* Ag2MgSiSe4 in I-42m: strained cells' levels (r2SCAN, without spin-orbit coupling) electron deformation potential 4.4 eV